Calculated properties

- clean Si(001)-2×1, band of the umbrella of CH3 bonded to Si (one mode per cell) at the reacting site after the step SiH3CH3(g) → SiH2CH3* + H* (at the two atoms of one dimer (bare Si and bare Ge)), 2.4 nm² cell: PBEsol (remark: not checked against measurements; the product may have lower forms; rough, from few k-points) IIR per cell (in-plane, x + y) 2.9 km/mol
- aluminum- and gallium-doped Pca2_1 Hf0.5Zr0.5O2 with the two dopants on 3.12% and 3.12% of the cation sites respectively and 1.56% of the O sites vacant for charge compensation, unstressed, one Hf15Zr15AlGaO63 SQS, uniform polarization inversion, SA-type oxygen displacement across the cation planes, Pbcm structure on the path: LDA (remark: not checked against measurements) switching barrier Eb 133.4 meV per formula unit, ΔE(reversed − initial), same dopant site occupancy 7.0 meV per formula unit, c-axis spontaneous polarization, half the polarization change on switching 70.5 μC/cm2
- amorphous InGaZnO4, O atom (bonded to 1 In and 3 Ga; 3.05 Å from the defect) at an O vacancy holding one H (charge -1; as H on metal; the missing O was bonded to 2 Ga and 1 Zn; nearest metals Zn at 1.6 Å, Ga at 1.8 Å, Ga at 1.9 Å, Zn at 3.2 Å and In at 3.3 Å): r2SCAN (remark: such values missed their lab check; a learned potential made the glass; it may ionize in a larger cell; metals trap two of the electrons, and in HSE06 such forms are almost never as stable as charge +1) NQCC C_Q for ¹⁷O 3.16 MHz, asymmetry parameter of the nuclear quadrupole interaction 0.85
- CHCO(a) → CHC(a) + O(a) on the Ru(0001) facet: rev-vdW-DF2 (remark: not checked against measurements) ΔEr (each adsorbed species calculated separately) -0.84 eV
- titanium disilicide (Fddd), free-standing 0.87 nm thick (111) film, cell axes a, b, c in order of increasing length, atomic layers: 14, termination: Si on both faces, unrelaxed outermost Si–Si interlayer spacing: 0.28 Å: RPBE on rescaled r²SCAN geometries (remark: not checked against measurements; partly reconstructed from the ideal cut) energy per atom relative to the bulk crystal at 0 K (excess atoms referenced to diamond-structure Si) 0.348 eV atom⁻¹, nominal-area surface energy γ (0 K, excess atoms at the chemical potential of bulk Si in the diamond structure) 1.70 J/m^2
- F on O's site in amorphous In-Zn oxide (In:Zn = 1:1), at an O site originally bonded to In at 2.08 Å, In at 2.12 Å, In at 2.15 Å, Fermi level at the conduction band minimum, against ½F2 and ½O2: HSE06 (remark: a learned potential made the glass; not checked against measurements; one site in one model; may include the glass's own relaxation) charged-state formation energy (q = +1) -1.32 eV
- Pt (Fm-3m), Pd on Pt's site at the coherent twin boundary on (111): r2SCAN Bader charge on Pd at the site closest to the fault plane 0.16 e, nearest-neighbour distance of Pd at the site closest to the fault plane 2.787 Å, QTAIM charge of Pd at a site remote from the fault 0.17 e, nearest-neighbor distance of Pd far from the fault 2.784 Å, ΔV_rel at a site remote from the fault plane -0.5 Å^3
- Nb-on-W substitutional defect in unsupported monolayer 2H-WSe2 subjected to 2% equibiaxial compression: rev-vdW-DF2 (remark: depends on the cell's size; a carrier spreads over the cell; a lower bound, as the guest's own compounds aren't counted; not checked against measurements) neutral defect formation energy (W-rich, Nb from bcc Nb) -0.69 eV, neutral defect formation energy (Se-rich, Nb from bcc Nb) -2.13 eV
- Si-terminated C11b-WSi2(001) surface, atomically flat and clean, terminated with the top layer 1.32 Å above the next ((Si)) layer, (1×1) surface cell: r2SCAN percentage change in the first interlayer spacing on relaxation -3.3 %
- gas-phase reaction SiMe3(SMe) → SiMe3 + SMe: a collision-limit estimate on PBE0-D3(BJ) (remark: not checked against measurements) maximum possible log10 k∞ at 200 °C, k∞ in s⁻¹ -21.4, maximum possible log10 k∞ at 300 °C, k∞ in s⁻¹ -14.5, maximum possible log10 k∞ at 400 °C, k∞ in s⁻¹ -9.6
- *CH2N → *HCN + *H on Mo3Si(110) (Si-terminated): rev-vdW-DF2 C-H separation at the saddle point for the dissociating bond 1.68 Å, transition-state imaginary-mode wavenumber with immobile slab atoms, sign dropped 821 cm^-1, net QTAIM charge on the adsorbate in the transition state -1.82 e, ΔZPE‡ (forward) -0.17 eV
- single gas-phase pair of neutral Al and Co atoms, lowest electronic state found, head-on collision, vs. center-of-mass energy: scalar-relativistic ωB97M-V (remark: not checked against measurements) minimum approach distance at an energy of 1000 eV 0.4422 Å, minimum approach distance at an energy of 3000 eV 0.2927 Å
- SiO2/Si0.5Ge0.5(001) strained to Si, Si dangling bond (backed by two Si and one Ge, a centre of the Pb family) near the interface, 0.9 Å into the Si0.5Ge0.5 from interface 1, total charge 0, reaction: Si• + H2 → Si-H + H: RPBE + transition-state theory with a kT/h prefactor (remark: one path at one site in one model; the released atom ends up bonded, not free; the reactants have a lower arrangement; the same calculation in HSE06 missed its lab check) lg(kf/s⁻¹), ZPE-corrected, at 125 °C -1.2, lg(kf/s⁻¹), ZPE-corrected, at 400 °C 4.8
- CoSi(100) slab with one I atom substituted at the Si site 3.0 Å below its Co/Si-terminated surface: rev-vdW-DF2 (remark: this method missed its lab check on pure metals) segregation energy E_seg with respect to the same type of site at a depth of 4.4 Å (negative if this site is favoured) -0.44 eV
- ZrSi2 (Cmcm), jump of one host Zr atom into a neighboring Zr vacancy, 3.67 Å jump with fractional vector 0, 0, -1: PBEsol + a wind-force scattering model (remark: the same calculation in r2SCAN missed its lab check; its sign is often wrong in transition metals) K (= Z*w·ρ, j ∥ jump direction, negative along the electron flow) -296 μΩ-cm
- In4IrCa (Pmma), structure optimized with r2SCAN, axes chosen so that a > c > b: r2SCAN G/A (ballistic) across (001) 0.205 ×10¹⁵ S/m², G/A (ballistic) across (100) 0.206 ×10¹⁵ S/m², G/A (ballistic) across (010) 0.308 ×10¹⁵ S/m², G/A (ballistic) across (110) 0.294 ×10¹⁵ S/m², G/A (ballistic) across (101) 0.214 ×10¹⁵ S/m², G/A (ballistic) across (011) 0.294 ×10¹⁵ S/m²
- first intermediate in the aqueous cleavage of the Si-Si bond of Si(OSiH3)3-SiH3 (a cluster model of silicon under its native oxide) by F⁻, 3 further explicit waters, etchant at 1 mol/L, associative path; at this point: adduct: B3LYP-D4/C-PCM length of the Si–Si bond to the leaving group 2.350 Å, Si–F distance to the incoming group 1.768 Å, ∠(new ligand–central atom–leaving group) 85 degrees
- single gas-phase pair of neutral O and Ir atoms, lowest state found, E(AB) − E(A) − E(B): scalar-relativistic r²SCAN (remark: not checked against measurements; lacks spin-orbit coupling, which matters here) interatomic potential at 0.8 Å 150.4 eV, interatomic potential at 0.9 Å 84.31 eV, interatomic potential at 1 Å 46.44 eV, interatomic potential at 1.1 Å 23.91 eV, interatomic potential at 1.2 Å 10.36 eV, interatomic potential at 1.3 Å 2.419 eV
- sublimation 1/2 Ga2(C7H17N2O)2(Me)4(s) → GaC9H23N2O(g) (C7H17N2O has SMILES CN(C)CC([O-])CN(C)C), molecular crystal, space group P-1, 1 formula unit per primitive cell, hypothetical packing copied from the In analogue, an ordered model of a disordered crystal: rev-vdW-DF2 (remark: this method missed its lab check on differences between like compounds; this functional's sublimation energies depend on the pseudopotentials) static-lattice sublimation energy 114.6 kJ mol⁻¹, ΔH_sub(298 K) estimated as ΔE_static − 2RT 109.6 kJ mol⁻¹
- amorphous In-Ga oxide (In:Ga = 1:5), O atom (bonded to 1 In and 2 Ga; 3.76 Å from the defect) at interstitial H (charge -1; as H on metal; nearest metals Ga at 1.7 Å, Ga at 1.8 Å, Ga at 2.3 Å, Ga at 2.8 Å and In at 3.3 Å): LAK on r²SCAN geometries (remark: such values missed their lab check; a learned potential made the glass; usually not the lowest form at this charge) NQCC C_Q for ¹⁷O 3.68 MHz
- gas-phase reaction CH3OH → HCHO + H2: r²SCAN-D4//PBE0-D3(BJ) (remark: not checked against measurements) 298 K enthalpy of reaction 96.9 kJ mol⁻¹
- substitutional nitrogen impurity (N_O) in an amorphous oxide of In and Zn in the atomic ratio 5:1, on O site, pre-defect bond distances 2.07 Å to Zn and 2.16/2.19/2.33 Å to In: DD-PBE0 (remark: a learned potential made the glass; not checked against measurements, and a related check on crystals missed; a single hole may be bound too weakly; one site in one model) (0/-1) thermodynamic transition level below the conduction band edge 1.07 eV, (0/-1) thermodynamic transition level above the valence band edge 1.47 eV
- adlayer of Cp on Sc/Si-terminated ScSi(010) (axes c < a < b), simulation cell of 1.16 nm² in the surface plane: optB88-vdW//rev-vdW-DF2 (remark: not checked against measurements) E_f per adsorbate at 0.9 nm⁻² (average, referenced to CH4(g) and H2(g)) 3.87 eV, E_f per adsorbate at 1.7 nm⁻² (average, referenced to CH4(g) and H2(g)) 3.86 eV, E_f per adsorbate at 2.6 nm⁻² (average, referenced to CH4(g) and H2(g)) 3.95 eV, E_f per adsorbate at 3.4 nm⁻² (average, referenced to CH4(g) and H2(g)) 4.03 eV, E_f per adsorbate at 4.3 nm⁻² (average, referenced to CH4(g) and H2(g)) 4.55 eV, E_f per adsorbate at 5.2 nm⁻² (average, referenced to CH4(g) and H2(g)) 4.86 eV
- amorphous Si3N4 surface with 4.3 NH2 nm⁻² and 4.3 NH nm⁻², reaction N-H* + HfI4 → N-HfI3* + HI at a full inhibitor layer of acetylacetone (enol) (bound by Hacac + NH2* → C5H7O2* + NH3; 3.4 per nm²), less one molecule per cell,, lateral cell area: 1.16 nm²: r²SCAN+rVV10 (remark: not checked against measurements; from a constrained structure, not a true saddle; its edge-sharing tetrahedra may be unusually reactive; one patch of a glass that a learned potential made; the slab has a lower form) ETS relative to the separated reactants 1.35 eV, reaction barrier from the adsorbed state 3.02 eV, increase in TS energy caused by the inhibitor, relative to the uninhibited surface, each at its best site 2.70 eV
- 3C-silicon carbide, complex formed by a N-for-C substitution and a vacancy on the Si sublattice, 3C polytype, charge 0, spin 3/2, about C3v symmetry, nucleus: N with 3 Si at 1.78 Å, part of the defect, 3.45 Å from the atom with the most spin: HSE06 (remark: a state with opposed spins is lower; not HSE06's ground state) ¹⁴N A-tensor eigenvalue of smallest magnitude 2.38 MHz, ¹⁴N principal hyperfine coupling constant (middle by magnitude) 2.38 MHz, largest-magnitude principal value of the ¹⁴N hyperfine tensor 5.16 MHz, core polarisation term of the ¹⁴N isotropic HFCC -0.92 MHz
- RhCl(CO)2(ads) → Rh(CO)2(ads) + Cl(ads) on Rh(111) at a B precoverage of 23.8 nm⁻², simulation cell of 1.01 nm² in the surface plane: harmonic transition-state theory on rev-vdW-DF2 (remark: this method missed its lab check on clean surfaces' barriers; the surface itself rearranges; an adsorbed state may be short-lived; it may split as it lands; the layer has a lower arrangement that the search missed; the barrier may be too high, as the path starts above the reactants' lowest state; the saddle has no imaginary mode on a rigid slab; the layer rearranges into a lower form than its reference; may be too fast, as any rise to the separated fragments isn't counted) log10(k1/s⁻¹), forward step, T = 200 °C 8.1, log10(k1/s⁻¹), forward step, T = 300 °C 8.8, log10(k1/s⁻¹), forward step, T = 400 °C 9.4
- protolytic elimination of HCl from PtCl2(CO)2 + HI to form PtClI(CO)2 in the gas phase: PBE0-D3(BJ)//ωB97X-D3(BJ) (remark: the same calculation in ωB97M-V missed its lab check on activation energies) activation enthalpy ΔH‡ at 298 K for the singlet pathway from isolated reactants 36.8 kJ mol⁻¹
- gaseous Mo(dmae)2⁺, quartet, cation of: bis(2-dimethylaminoethoxo)molybdenum: B2GP-PLYP-D3(BJ)//ωB97X-D3(BJ) (remark: the doublet is spin-contaminated, so the true gap may differ much) electronic energy of the S = 1/2 state relative to the S = 3/2 state 0.58 eV
- c-boron nitride, Mg-for-B substitution, defect charge +1, spin moment 2 μB, concentration 1·10²⁰ cm⁻³, neglecting scattering by free electrons and holes: HSE06 (partly with r²SCAN force constants) + T-matrix and Boltzmann transport (remark: the same calculation in r2SCAN missed its lab check on dopants that give free carriers; the defect's scattering is probably a little low; leaves out scattering by the defect's spin or reorientation; rough, as its spin state depends on the k-points) lattice thermal conductivity reduction at 300 K 58 %, defect contribution to the thermal resistivity at 300 K 1.5 m K/kW
- NH2 adsorbed on F-precovered Ir(111) with 9.7 F atoms per nm², simulation cell of 1.03 nm² in the surface plane: rev-vdW-DF2 (remark: this method missed its lab check on clean surfaces) formation energy (reference species: NH3(g), H2(g)) -1.06 eV, ΔΔE_ads vs. clean surface (positive = weaker binding) -0.56 eV
- barium titanate (P4mm), tetragonal perovskite structure, in shear on (010) along [100], other stresses relaxed: r2SCAN (remark: in r2SCAN the structure is unstable, or nearly so, even before it's strained; past the peak, where the crystal may have given way) length of the most stretched Ba–O bond at 23.2% shear strain 3.126 Å
- zincite (zinc oxide), P-for-Zn substitution, charge +3, defect conc. 1E20 cm-3, w/o free-carrier scattering: r²SCAN + T-matrix and Boltzmann transport (remark: this method missed its lab check on dopants that give free carriers; the longest shear waves are probably too slow) mean rate of pure mass-difference scattering of phonons by defects at 0.5 THz 0.0034 ns⁻¹, mean rate of pure mass-difference scattering of phonons by defects at 1 THz 0.048 ns⁻¹